## 3C-SiC (#216), v(Si)–H(i) center, 3C polytype, charge 0, spin 3/2, about C3v symmetry, nucleus: C with 1 H at 1.10 Å and 3 Si at 1.87 Å, 3.34 Å from the atom with the most spin
DFT-HSE06 results
remark: a state with opposed spins is lower; not HSE06's ground state
principal ¹³C hyperfine value (smallest in size): 4.16 MHz
principal ¹³C hyperfine value (middle in size): 4.16 MHz
principal ¹³C hyperfine value (largest in size): 9.48 MHz
core-polarization part of the isotropic ¹³C hyperfine coupling: -2.09 MHz